Computed values

Formula & Symmetry & System & Functional & Remark & Result \\
\hline
CaHfNbIr2 & I-4m2 & - & r²SCAN & - & volume 21 Å³/atom \\
orthorhombic CaYGaSi & Amm2, no. 38 & - & SCAN & doubtful & mean Fermi velocity 2.882 10⁵ m/s \\
Al4CS2O2 & Cmc21 & - & HSE06 & doubtful: the cell and its end members may not have kept one structure & energy of mixing from Al4CO4 and Al4CS4 in the Cmc21 structure 114.7 meV/atom \\
tetragonal Sr3Sc2O5Se & P4/mmm, no. 123 & - & r2SCAN+D3(BJ)-ATM & - & lowest optical phonon at the zone centre (negative if imaginary) 33.52 cm⁻¹; mean electronic relative permittivity 4.365; long-wavelength refractive index (mean over directions) 2.089; birefringence (extraordinary less ordinary index) -0.006 \\
cubic Ag3SbO4 & P-43n, no. 218 & +2% [110] uniaxial strain & PBEsol & - & lowest optical phonon at the zone centre (negative if imaginary) 23.93 cm⁻¹ \\
orthorhombic Ga3AlP2Sb2 & Cmm2, no. 35 & +3% [001] uniaxial strain & HSE06 & - & lattice constant a 8.124 Å; lattice constant b 8.127 Å; lattice constant c 6.000 Å; density 4.540 g/cm³; mean distance to the nearest neighbour 2.479 Å; shortest distance from P to its first shell of neighbours 2.427 Å \\
CoPt2Ni & P2/m & +1.2% biaxial strain in the (001) plane & r²SCAN & - & density of states within about 0.2 eV of the Fermi level 0.553 states/eV per atom; mean Fermi velocity 4.829 10⁵ m/s; spin polarisation near the Fermi level -38.59 %; largest spin moment on one atom 2.121 μB; energy relative to the unstrained cell 5.068 meV/atom; mean in-plane stress, positive in tension 4.997 GPa \\
Ge4Sn2S4TeSe & Cm & -1.5% biaxial strain in the (001) plane & PBEsol & - & lowest optical phonon at the zone centre (negative if imaginary) 24.78 cm⁻¹ \\
tetragonal VGeO4 & I-4, no. 82 & -2% [001] uniaxial strain & HISS & - & calculated band gap 4.0 eV \\
K4Ba4AsP3 & P-43m & - & PBEsol & doubtful & mean electronic relative permittivity 6.221; long-wavelength refractive index (mean over directions) 2.494 \\
tetragonal Sc3CoNi2 & P4/mmm, no. 123 & - & PBEsol & - & density 5.739 g/cm³; mean distance to the nearest neighbour 2.683 Å; lattice constant a 3.106 Å; lattice constant c 9.332 Å; mean distance from the Ni site to its 14 nearest neighbours 2.874 Å \\
cubic NaSrSb & F-43m, no. 216 & - & PBEsol & - & formation energy -0.8 eV/atom \\
tetragonal GaAlN2 & P4/mmm, no. 123 & - & r²SCAN & - & calculated band gap 1.7 eV \\
cubic Cd3HgS4 & P-43m, no. 215 & - & r²SCAN & - & volume 26 Å³/atom \\
Cu3Au-type Cu3Pt & - & - & OFR2 & doubtful & mean Fermi velocity 5.126 10⁵ m/s \\
hexagonal BaHfAs2 & P6_3/mmc, no. 194 & - & PET-OMat-S (machine-learned potential) & - & lowest optical phonon at the zone centre (negative if imaginary) 45.01 cm⁻¹ \\
monoclinic Cu3AuAg8 & C2/m, no. 12 & - & EAM (force field) & doubtful: the cell and its end members may not have kept one structure & energy of mixing from AuAg2 and CuAg2 in the Immm structure -0.794 meV/atom \\
Ag2SrI4 & C2/m & - & HSE06+BSE & - & refractive index at 589 nm with excitons 2.275 \\
CaC4S4 & I41/amd & - & r2SCAN+D3(BJ) & doubtful & electron effective mass 0.93 m_e \\
In5GaP6 & P3m1 & - & PBEsol & - & volume 24 Å³/atom \\
rhombohedral Ba3NiO4 & R-3c, no. 167 & - & LDA+U & - & magnetic moment 0.2 μB/atom \\
Cs6OTe2 & Fm-3m & - & N12 & without LO-TO splitting & highest zone-center phonon 242 cm-1 \\
Ag2ScGaSe4 & I-4 & - & PBEsol & without LO-TO splitting & highest zone-center phonon 277 cm-1 \\
orthorhombic Cu2MnZrTe4 & Fmm2, no. 42 & - & DD-PBE0 & - & largest spin moment on one atom 4.291 μB \\
3R delafossite YCuO2 & - & (11-20)-plane biaxial strain: -2% & r2SCAN+SOC & - & energy relative to the unstrained cell 10.34 meV/atom; mean in-plane stress, positive in tension -5.476 GPa \\
monoclinic potassium thiotellurite (K2TeS3) & Cc, no. 9 & - & HSE06 & - & calculated band gap 3.2 eV \\
ZrSn7O16 & P1 & - & PBEsol & doubtful: the cell isn't fully relaxed & static dielectric constant 19 \\
rhombohedral Sr2AsCl & R-3m, no. 166 & - & PBEsol & doubtful & static dielectric constant 15 \\
cubic Be5Pt & F-43m, no. 216 & (001)-plane biaxial strain: -3.6% & AM05 & - & volume 8 Å³/atom \\
tetragonal La2AuSb & P4/mmm, no. 123 & - & AM05 & - & density of states within about 0.2 eV of the Fermi level 1.004 states/eV per atom; mean Fermi velocity 2.903 10⁵ m/s \\
hexagonal LaCuSb & P6_3/mmc, no. 194 & - & r²SCAN & - & volume 25 Å³/atom \\
orthorhombic HgSnS & Pmn2_1, no. 31 & - & PET-OMAD-S (machine-learned potential) & without LO-TO splitting & highest zone-center phonon 246 cm-1 \\